Calculated properties

| Compound | Space group | Case | Functional | Remark | Minimum optical phonon frequency ω_min at the Γ point (imaginary modes negative) [cm⁻¹] |
|---|---|---|---|---|---|
| Ag₇In₂ | P-3m1 | - | PET-OMat-S (machine-learned potential) | - | 36.59 |
| La3Au2Sn4 | C2/m | - | SevenNet-0 (machine-learned potential) | - | 21.86 |
| InGe₃O₆H₃ | R3m | - | MACE-MPA-0 (machine-learned potential) | doubtful: it relaxed to a cell whose proportions differ from the given one's by over 8% | -197.3 |
| ZrMnIrGe | F-43m | - | DFT-PBEsol | - | 168.4 |
| ZrSi₃CGe₃ | P3m1 | - | PET-OMAD-S (machine-learned potential) | - | 53.69 |
| Cd₂Zn₄SSe₅ | Cm | - | PET-MAD-S 1.6 (machine-learned potential) | - | 42.68 |
| BaPdAuGa | R3m | - | DFT-PBEsol | - | 59.35 |
| Cd₃Hg₃S₂Se₄ | P3m1 | - | Stillinger-Weber (force field) | - | 27.72 |
| sodium hydride (NaH) | P6₃/mmc | - | DFT-PBEsol | - | 144.4 |
| Y₃Tl | Pm-3m | - | DFT (LDA) | - | 90.71 |
| chromium ditelluride (CrTe₂) | - | two-dimensional (2D) nanosheet | DFT-r2SCAN | - | 94.90 |
| TiGe | Cmmm | at the lattice parameters of TiSi | DFT-HSE06 | - | 108.7 |